A La(Hf)-Zr(Hf) pair in baddeleyite-type hafnia (charge +2, spin 3/2, about C1 symmetry, nucleus: O with 2 Hf at 2.05 to 2.11 Å, 1 O at 2.10 Å and 1 La at 2.34 Å, 6.03 Å from the atom with the most spin) was studied in DFT-HSE06, where its oxygen-17 hyperfine interaction tensor eigenvalue closest to zero equals 7.45 MHz, its ¹⁷O HFC principal value Aii (second largest in magnitude) equals 7.94 MHz, its largest-magnitude principal value of the ¹⁷O hyperfine tensor equals -73.1 MHz and its core-polarisation term of the isotropic ¹⁷O HFCC equals 23.1 MHz.
Cl on O's site next to Zr on Al's site in α-Al2O3 in R-3c (charge 0, spin 1, about C1 symmetry, nucleus: O with 3 Al at 1.79 to 1.90 Å and 1 Zr at 2.11 Å, 2.11 Å from the atom with the most spin) was studied in DFT-HSE06 (remark: the ground state is unsure), where its oxygen-17 hyperfine interaction tensor eigenvalue closest to zero equals 2.35 MHz, its ¹⁷O HFC principal value Aii (second largest in magnitude) equals 3.92 MHz, its largest-magnitude principal value of the ¹⁷O hyperfine tensor equals -5.52 MHz and its core-polarisation term of the isotropic ¹⁷O HFCC equals 1.84 MHz.
Within DFT-HSE06, a Hf(Zr)-Ti(Zr) pair in m-zirconium dioxide (charge -1, spin 1/2, about C1 symmetry, nucleus: O with 2 Zr at 2.01 to 2.12 Å and 1 Ti at 2.05 Å, 2.05 Å from the atom with the most spin) is found to have an oxygen-17 hyperfine interaction tensor eigenvalue closest to zero of 0.56 MHz, a ¹⁷O HFC principal value Aii (second largest in magnitude) of 5.95 MHz, a largest-magnitude principal value of the ¹⁷O hyperfine tensor of 6.74 MHz and a core-polarisation term of the isotropic ¹⁷O HFCC of 0.10 MHz.
Within DFT-HSE06, a Sc(Hf)-V(O) pair in HZO in Pc (polar orthorhombic phase, Hf and Zr in alternate (001) planes, charge 0, spin 1/2, on the O site with 2 Hf and 1 Zr at a mean 2.11 Å, about C1 symmetry, nucleus: O with 1 Hf at 2.03 Å, 1 Zr at 2.13 Å and 1 Sc at 2.14 Å, 3.15 Å from the atom with the most spin) is found to have an oxygen-17 hyperfine interaction tensor eigenvalue closest to zero of -9.32 MHz, a ¹⁷O HFC principal value Aii (second largest in magnitude) of -9.47 MHz, a largest-magnitude principal value of the ¹⁷O hyperfine tensor of -17.8 MHz and a core-polarisation term of the isotropic ¹⁷O HFCC of 1.95 MHz.